Formula, Space group, System, Functional, Result, lab value
Nb2InC, R3m, -, HSE06, N(E) within ~0.4 eV of E_F 0.321 states/eV per atom, -
orthorhombic Zn2LaMg2, Fmmm, -, r²SCAN-L, N(E) within ~0.4 eV of E_F 0.777 states/eV per atom, -
NbAuAl, Cmcm, -, HSE06, N(E) within ~0.4 eV of E_F 0.463 states/eV per atom, -
orthorhombic In3Nb2HfTi6, Cmmm, +1.2% (001) biaxial strain, TASK, N(E) within ~0.4 eV of E_F 0.992 states/eV per atom, -
trigonal Bi2FeBa3O9, P-3m1, shear strain of +6.75% between the [11-20] and [1-100] directions, HSE06, N(E) within ~0.4 eV of E_F 0.061 states/eV per atom; spin polarisation near the Fermi level -38.33 %; largest on-site spin moment 4.072 μB; E_strain 15.73 meV per atom; shear stress component 5.044 GPa, -
monoclinic Pt2Sc2LaMg, C2/m, -, r²SCAN, N(E) within ~0.4 eV of E_F 0.762 states/eV per atom, -
orthorhombic Pt2TiSr, Cmmm, -, r²SCAN, N(E) within ~0.4 eV of E_F 0.613 states/eV per atom; maximum phonon frequency at Γ (simulation cell) 252.7 1/cm, -
monoclinic Pb6S5, C2/m, +1% (001) biaxial strain, revTPSS, N(E) within ~0.4 eV of E_F 0.185 states/eV per atom, -
Ir2ZnGa, I4/mmm, -, HSE06, N(E) within ~0.4 eV of E_F 0.194 states/eV per atom, -
Ta4Nb, P-1, -, BEEF-vdW, N(E) within ~0.4 eV of E_F 1.395 states/eV per atom, -
monoclinic Ga2AuPt3Mg4, C2, -, HISS, N(E) within ~0.4 eV of E_F 0.253 states/eV per atom, -
Sn4SiGe5, Imm2, -, r²SCAN+rVV10, N(E) within ~0.4 eV of E_F 0.073 states/eV per atom; mixing energy relative to Sn2Si3 and Sn2Ge3 in the Imm2 structure -0.902 meV per atom, -
tetragonal Pb3Y6O2, I4/mmm, -, r²SCAN, N(E) within ~0.4 eV of E_F 0.496 states/eV per atom, -
Mg2YSi2, P4/mmm, -, r²SCAN, N(E) within ~0.4 eV of E_F 0.295 states/eV per atom, -
orthorhombic InPdPtSc, Imm2, -, WC, N(E) within ~0.4 eV of E_F 0.496 states/eV per atom, -
tetragonal Ag2PdLiZr8, I4/mmm, shear strain of +3% between the [100] and [001] directions, r²SCAN, N(E) within ~0.4 eV of E_F 0.674 states/eV per atom; E_strain 3.399 meV per atom; shear stress component 1.770 GPa, -
Zr5VNb6, Imm2, -, r²SCAN+D3(BJ), N(E) within ~0.4 eV of E_F 1.395 states/eV per atom, -
rhombohedral Pt2CoTi3Ge3, R32, -, HSE06, N(E) within ~0.4 eV of E_F 0.391 states/eV per atom; Voigt–Reuss–Hill shear modulus 86.75 GPa; isotropic Young's modulus in the Voigt–Reuss–Hill (VRH) scheme 225.9 GPa; maximum phonon frequency at Γ (simulation cell) 285.1 1/cm; Poisson's ratio from the Hill-averaged bulk and shear moduli 0.302; isotropic aggregate V_P 5.448 km s⁻¹, -
FeGe, Pm-3m, -, r²SCAN, N(E) within ~0.4 eV of E_F 0.411 states/eV per atom; maximum phonon frequency at Γ (simulation cell) 299.7 1/cm, -
tetragonal Tl3Fe, P42/mnm, -, r²SCAN+rVV10, N(E) within ~0.4 eV of E_F 0.516 states/eV per atom; spin polarisation near the Fermi level -13.21 %; largest on-site spin moment 2.886 μB, -
Ca2Ir2GaSi, P4mm, -, PBEsol, N(E) within ~0.4 eV of E_F 0.432 states/eV per atom, -
tetragonal TaNbSi, I4/mmm, -, HSE06, N(E) within ~0.4 eV of E_F 0.394 states/eV per atom, -
1T-NbS2, -, -, HSE06+D3(BJ), N(E) within ~0.4 eV of E_F 0.400 states/eV per atom; maximum phonon frequency at Γ (simulation cell) 441.5 1/cm, -
HfVO4, I41md, -, PBEsol+SOC, N(E) within ~0.4 eV of E_F 0.370 states/eV per atom; largest on-site spin moment 0.992 μB; largest single-atom μ_orb (magnitude) 0.024 μB, -
orthorhombic HgCs2Br, Cmcm, -, BEEF-vdW, N(E) within ~0.4 eV of E_F 0.522 states/eV per atom, -
Ta8Ge3C, P422, -, r²SCAN+rVV10, N(E) within ~0.4 eV of E_F 0.468 states/eV per atom, -
orthorhombic GaMnGe, Fmmm, -, r²SCAN, N(E) within ~0.4 eV of E_F 0.469 states/eV per atom; spin polarisation near the Fermi level -17.88 %; largest on-site spin moment 3.264 μB, "GaMnGe (Cu2Sb type, P4/nmm): ordered moment 1.66 μB (for Mn, M(I) site)"
orthorhombic CoGa2Ta, F222, -, LDA (VWN), N(E) within ~0.4 eV of E_F 0.715 states/eV per atom, -
tetragonal Al6RhNi3Nb2, I4mm, at p = 20 GPa, PBEsol, N(E) within ~0.4 eV of E_F 0.435 states/eV per atom, -
cubic Zr, Fm-3m, -, r²SCAN, N(E) within ~0.4 eV of E_F 1.407 states/eV per atom, -
monoclinic NiCoFe4B4, C2/m, -, r²SCAN+rVV10, N(E) within ~0.4 eV of E_F 0.580 states/eV per atom; spin polarisation near the Fermi level -41.57 %; largest on-site spin moment 2.388 μB, -
hexagonal WTa2N3, P-62c, -, HSE06, N(E) within ~0.4 eV of E_F 0.290 states/eV per atom; Voigt–Reuss–Hill shear modulus 153.7 GPa; isotropic Young's modulus in the Voigt–Reuss–Hill (VRH) scheme 401.0 GPa; single-crystal elastic constant C11 508.7 GPa; single-crystal elastic constant C12 279.4 GPa; single-crystal elastic constant C13 211.8 GPa, -